| Formula | Space group | Method | Result |
|---|---|---|---|
| KTcCl$_3$ | C2/c | r2SCAN+rVV10 | volume per atom 24.6 Å3/atom |
| Rh2SnAs | P21/c | r2SCAN | electron occupation of the 4d subshell per rhodium atom 8.3; E$_F$-referenced center of mass of the occupied Rh 4d partial DOS -2.98 eV; electron occupation of the 5s subshell per tin atom 1.4; E$_F$-referenced center of mass of the occupied Sn 5s partial DOS -8.00 eV; electron occupation of the 5p subshell per tin atom 2.5; E$_F$-referenced center of mass of the occupied Sn 5p partial DOS -3.75 eV |
| BaCoAl$_4$ | Pmma | r2SCAN | abs(C$_Q$) for Co 21.1 MHz; highest-frequency Co NQR line 4.44 MHz |
| YIrAs | I4$_1$md | r2SCAN | reflectivity for light of wavelength 450 nm 41 %; reflectivity for light of wavelength 550 nm 49 %; reflectivity for light of wavelength 633 nm 46 %; reflectivity for light of wavelength 650 nm 47 % |
| La$_2$Rh$_4$AlGe$_3$ | P$\bar{4}$m2 | r2SCAN | D(E$_F$) 0.76 per eV per atom |
| EuVSiO$_5$ | P$\bar{1}$ | HSE06 | largest unsigned sphere-projected magnetic moment among europium sites 6.28 μ_B; largest unsigned sphere-projected magnetic moment among vanadium sites 1.39 μ_B |
| Y$_5$MgRh$_4$ | P4/mmm | r2SCAN | ε′(633 nm) -4.0; imaginary dielectric function ε$_2$(633 nm) 9.3 |
| CsNa2CuS2 | I4/mmm | r2SCAN+rVV10 shifted to the HSE06 gap | ordinary refractive index at 589 nm 1.91; n (E ∥ c, λ = 589 nm) 2.06 |
| HfAu4Al2 | R-3m | r2SCAN | reflectivity for light of wavelength 450 nm 49 %; reflectivity for light of wavelength 550 nm 52 %; reflectivity for light of wavelength 633 nm 63 %; reflectivity for light of wavelength 650 nm 66 % |
| CsAg$_2$Hg$_2$F$_7$ | I4/mmm | r2SCAN | interband part of Im ε(ω) at a photon energy of 0.5 eV 0.00; interband part of Im ε(ω) at a photon energy of 0.75 eV 0.00; interband part of Im ε(ω) at a photon energy of 1 eV 0.00; interband part of Im ε(ω) at a photon energy of 1.25 eV 0.06; interband part of Im ε(ω) at a photon energy of 1.5 eV 0.31; interband part of Im ε(ω) at a photon energy of 2 eV 0.40 |
| CuAuTe | C2/m | r2SCAN+rVV10 | principal component of the electric field gradient at the copper site -1.37 ×10²¹ V/m²; copper electric field gradient (EFG) asymmetry parameter 0.34; abs(C$_Q$) for Cu 7.30 MHz; highest-frequency Cu NQR line 3.72 MHz; principal component of the electric field gradient at the tellurium site -15.2 ×10²¹ V/m²; tellurium electric field gradient (EFG) asymmetry parameter 0.54 |
| ZnPtCl$_6$ | C2 | r2SCAN+rVV10 | electron effective mass m* (in-plane) 4.2 m_0; electron density-of-states effective mass 4.9 m_0; N$_c$ at room temperature 2.7e+20 cm⁻³; energy difference between the first and second conduction bands 0.13 eV; hole effective mass m$_h$* 2.0 m_0; in-plane effective mass of holes 2.5 m_0 |